Simulation summary

According to r2SCAN, Rh₆ScSiP₃ (P-6, No. 174) has a net magnetization of 0.00 μB/atom.